Computed values

HgPt2Fe (P4/mmm, No. 123), neutral V(Hg) center, 32-atom cell by PBE → DOS within ~0.4 eV of EF 0.653 states/eV per atom, spin polarization around the Fermi energy -46.82 %, largest local spin magnetic moment μ_spin 3.167 μ_B
β-tin Si (I41/amd), (001) surface, 5.3 Å film by SCC-DFTB (tight binding) → E_surf 0.50 J m-2 [experimental value: Si (Fd-3m): surface energy = 1.24 J/m²]
PtNiGeSi (P4mm) by PBEsol → average vF 6.357 10⁵ m/s
Sb2S3 (C2/m), neutral S vacancy (2-fold site), 30-atom cell by PBE+D3(BJ) → average displacement of first-nearest-neighbor atoms away from the defect site -0.113 Å, greatest distance moved by any host atom 0.151 Å